DFT results

According to r2SCAN, Cu2Fe2S3Te (C2) has a highest magnetic moment on any atom of 3.33 μB, a magnetization of 0.00 T and an energetic preference for ferromagnetism over the lowest-lying alternative ordering of -352 meV per magnetic atom.

According to r²SCAN+rVV10, BrCs2H (Pmma) has a net magnetic moment μ of 0.00 Bohr magnetons per atom.

According to r²SCAN+rVV10, Zr2ICl5 (Amm2) has a ρ of 3.46 g/cc, a decomposition energy ΔEd (compound minus competing phases) of 13 meV atom⁻¹ and a cohesion energy of 4.43 eV per atom.

At the r2SCAN level, OsZn5 (P63/mmc) shows an elastic shear modulus of 40 GPa and a Young modulus of 108 GPa.

At the r2SCAN level, MnTiF6 (manganese titanium fluoride) (Fm-3m) shows a mean atomic volume of 15.5 A^3/atom.

According to r2SCAN, Cs3KO2 (cesium potassium oxide) (R-3m) has a formation energy from the elements of -1.10 eV per atom.

At the r²SCAN+rVV10 level, RbSbTe2 (R-3m) shows a highest hole effective mass in any crystal direction of 11.74 mₑ, a DOS effective mass md* for holes of 8.05 mₑ, an energy separation to the next band at the valence band maximum of 0.84 eV and a smallest separation ΔE_min to the next band for near-edge hole states of 0.47 eV.

At the r²SCAN+rVV10 level, RhTe3 (P21/c) shows a ρ of 7.97 g/cc, a decomposition energy ΔEd (compound minus competing phases) of 33 meV atom⁻¹, a cohesion energy of 3.68 eV per atom and a density of states at the Fermi level of 0.48 per eV per atom.

According to r2SCAN, BaHg2Sn2 (P4/nmm) has a formation energy from the elements of -0.44 eV per atom.

According to r2SCAN, TiO2 (titanium oxide) (R-3m) has a ρ of 3.73 g/cc and a cohesion energy of 6.61 eV per atom. Experiment gives TiO2 (rutile, P42/mnm) a density of 4.25 g/cm³ and a cohesive energy of 6.6 eV per atom.

At the r²SCANh level, monoclinic O2V (P2_1/c) shows a theoretical direct gap Eg^dir of 1.85 eV and a ρ of 4.69 g/cc. Experimentally, it has a density of 4.65 g/cm³ (specific gravity).

According to r2SCAN, Nb2FeCoB2 (niobium iron cobalt boride) (Pmc2_1) (NSP calculation) has a compression modulus of 280 GPa.